{"compound": "a-InGaZnO4 at a low density of 5.53 g/cm³", "system": "Zn atom (neighbours O at 1.89, 1.89 and 1.91 Å; nearest metal Ga at 2.99 Å; 2.59 Å from the defect) at an O vacancy (charge +2; the missing O was bonded to 2 In and 1 Zn; nearest metals In at 2.2 Å, In at 2.4 Å, Zn at 2.6 Å, Zn at 3.7 Å and Zn at 3.7 Å)", "method": "HSE06 on r2SCAN geometries", "remark": "such values missed their lab check; a learned potential made the glass", "⁶⁷Zn quadrupolar coupling constant C_Q [MHz]": 54.3, "electric field gradient asymmetry parameter": 0.03}